Simulation summary

crystal & case & method & remark & aluminum-27 A-tensor principal value closest to zero [MHz] & principal ²⁷Al hyperfine coupling of second-largest magnitude [MHz] & principal ²⁷Al hyperfine coupling of largest magnitude [MHz] \\
\hline
AlN & cadmium-on-aluminum substitution (CdAl), charge +1, spin 1, about C1 symmetry, nucleus: Al with 4 N at 1.88 to 1.89 Å, 3.81 Å from the atom with the most spin & HSE06 & rough, as it's sensitive to the k-mesh; the isotropic part lacks core polarization & -8.12 & -10.3 & -10.5 \\